At the r2SCAN+U level, Mg2NiWO6 [R3, No. 146] (at 300 K) shows a frequency below which heat is carried in 100 nm grains (50%) of 84 cm-1 and a frequency below which heat is carried in 100 nm grains (90%) of 201 cm-1.

According to r2SCAN+rVV10, Cd2Sn2SbP3 [C2, No. 5] (at 600 K) has a frequency below which heat is carried in 100 nm grains (50%) of 42 cm-1 and a frequency below which heat is carried in 100 nm grains (90%) of 105 cm-1.

At the r2SCAN meta-GGA level, ReAlGe [I4mm, No. 107] (at 300 K) shows a frequency below which heat is carried in 100 nm grains (50%) of 116 cm-1 and a frequency below which heat is carried in 100 nm grains (90%) of 180 cm-1.

According to r2SCAN meta-GGA, LaMgCuP2 [P3m1, No. 156] (at 300 K) has a frequency below which heat is carried in 100 nm grains (50%) of 73 cm-1 and a frequency below which heat is carried in 100 nm grains (90%) of 238 cm-1.

According to r2SCAN+rVV10, Ba4SrTe5 [R-3m] (at 300 K) has a frequency below which heat is carried in 100 nm grains (50%) of 57 cm-1 and a frequency below which heat is carried in 100 nm grains (90%) of 90 cm-1.

At the r2SCAN+rVV10 level, Al3AsSe3 [Cm] (at 600 K) shows a frequency below which heat is carried in 100 nm grains (50%) of 68 cm-1 and a frequency below which heat is carried in 100 nm grains (90%) of 127 cm-1.

At the r2SCAN meta-GGA level, hexagonal YGaO3 [P63cm, No. 185] (at 300 K) shows a frequency below which heat is carried in 100 nm grains (50%) of 87 cm-1 and a frequency below which heat is carried in 100 nm grains (90%) of 188 cm-1.

According to r2SCAN meta-GGA, Ti3O3N2 [Cm, No. 8] (at 600 K) has a frequency below which heat is carried in 100 nm grains (50%) of 98 cm-1 and a frequency below which heat is carried in 100 nm grains (90%) of 313 cm-1.